DFT results

With rev-vdW-DF2, we obtain for the sublimation 1/2 Li2(hmds)2(C4H10O)2(s) → LiC10H28NOSi2(g) (C4H10O has SMILES CCOCC) (molecular crystal, space group P-4n2, 2 formula units per primitive cell) (remark: this method missed its lab check on differences between like compounds; probably too high, as the crystal has no thermal expansion or disorder; a very soft mode may overstate the entropy and pressure) a sublimation entropy at 298 K and 1 bar of 277 J/(mol K). Calculations on the sublimation 1/3 Sn3(Me)6S3(s) → SnC2H6S(g) (molecular crystal, space group P43212, 4 formula units per primitive cell) with rev-vdW-DF2 (remark: this method missed its lab check on differences between like compounds; probably too high, as the crystal has no thermal expansion or disorder) yield a sublimation entropy at 298 K and 1 bar of 200 J/(mol K). With rev-vdW-DF2, we obtain for solid Fe(C6H4N)(C5H5) (C6H4N has SMILES [N-]=C=C1C=CC=C1) (molecular crystal, space group P212121, 4 formula units per primitive cell) (remark: this method missed its lab check on differences between like compounds; probably too high, as the crystal has no thermal expansion or disorder) a sublimation entropy at 298 K and 1 bar of 201 J/(mol K).